r²SCAN predicts that TaNi4Pb intermetallic (#129) has a density ρ of 11.28 g/cc, a decomposition energy (negative if stable) of 36 meV atom⁻¹, a cohesive energy per atom of 5.09 eV atom⁻¹ and a DOS at the Fermi level of 0.34 per eV per atom.
r2SCAN+U gives Ni4Al4O4(AsO3)(AsO4)3 (#1) a net spin moment of 0.00 μB/atom.